| formula | case | theory | remark | q for E_VBM ≤ E_F ≤ E_CBM in a-InGa3Zn2O8 [e] |
|---|---|---|---|---|
| substitutional In on an Al site near the amorphous Al2O3/amorphous InGa3Zn2O8 interface | 1.4 Å from interface 1 in a-Al2O3, coordinated by 4 O | TASK | one site in one model; shallow levels aren't counted | 0.00 |